Calculated properties

Crystal  Space group  System  Method  Remark  Result  experiment
KAgO  I4/mmm, #139  +1.5% shear strain between [110] and [001]  r²SCAN  -  mean distance to the nearest neighbour 2.261 Å; shortest distance from Ag to its first shell of neighbours 2.052 Å; longest distance from Ag to its first shell of neighbours 2.052 Å  -
Hf2ZrTiSi4  Pm  +0.75% biaxial strain in the (100) plane  PBEsol  -  lattice constant a 5.155 Å; lattice constant b 3.756 Å; lattice constant c 6.826 Å; density 7.644 g/cm³; mean distance to the nearest neighbour 2.555 Å; shortest distance from Hf to its first shell of neighbours 2.650 Å  -
HfSi2O6  C222, #21  at 3 GPa  PBE  -  calculated band gap 5.0 eV  -
In3AsSb2  I-4m2  +2.25% biaxial strain in the (001) plane, other dimensions held  PBEsol  without LO-TO splitting  highest zone-center phonon 183 cm⁻¹  -
Ag2Co2O3  P21/c  -  PBE+U  -  lattice constant a 6.176 Å; lattice constant b 6.065 Å; lattice constant c 5.614 Å; β of the conventional cell 115.9 °  -
Li2BiSbO6  R3, #146  -  PBEsol  -  lattice constant a 5.352 Å; lattice constant c 14.40 Å; density 6.144 g/cm³; mean distance to the nearest neighbour 2.034 Å; shortest distance from O to its first shell of neighbours 1.990 Å; longest distance from O to its first shell of neighbours 2.363 Å  -
Mo2Se3Te  P3m1  +1.6% biaxial strain in the (0001) plane, other dimensions held  r2SCAN+rVV10  -  hole mass (harmonic mean over directions) 1.022 m_e  -
TiO2 (titanium dioxide)  P3221, #154  +1.6% uniaxial strain along [1-100], other dimensions held  GLLB-SC  -  calculated band gap 5.7 eV  TiO2 (TiO2(B)): band gap 3.0 eV (n-type)
epsilon-iron monosilicide  -  -  PBE  -  calculated band gap 0.2 eV  band gap 0.04 eV (approximate value, correlation-induced gap)
ScAlN2  P3m1, #156  -  optB88-vdW  -  volume 13 Å³ per atom  -
HgSiN2  P3m1, #156  +2.4% biaxial strain in the (11-20) plane  PBE  doubtful  density of states within about 0.2 eV of the Fermi level 0.141 states/eV per atom; energy relative to the unstrained cell 11.75 meV/atom  -
YSc2N3  I4/mmm  -0.75% biaxial strain in the (110) plane  PBEsol  -  lattice constant a 3.265 Å; lattice constant c 13.68 Å; density 5.030 g/cm³; mean distance to the nearest neighbour 2.197 Å; shortest distance from N to its first shell of neighbours 2.147 Å; longest distance from N to its first shell of neighbours 2.357 Å  -